r2SCAN+rVV10 run on TiN(111) with a full NH adlayer extending the nitrogen sublattice, surface Ti atom (bonded to 3 N, and to 2 F of the adsorbate; 1.0 Å above the adsorbate-free surface's top heavy atom) beside reacted F2 (split into 2 × F (on Ti)), coverage 1.08 per nm² (remark: an idealized termination; other products may be lower) finished: Ti-N bond length (min) = 1.91 Å, d_max(Ti–N) = 2.09 Å, distance from Ti to the nearest F atom of the adsorbate = 1.83 Å, d_max(Ti–F_ads) = 1.85 Å
r2SCAN+rVV10 run on bare Ge(100) slab with p(2×2) dimer buckling, Ti atom (bonded to 4 N, and to Ge of the surface) of intact adsorbed Ti(NMe2)4, coverage 0.78 per nm² finished: Ti-N bond length (min) = 1.90 Å, d_max(Ti–N) = 2.25 Å, length of the Ti-Ge bond to the substrate = 2.82 Å, height above the topmost non-hydrogen atom of the adsorbate-free surface = 1.9 Å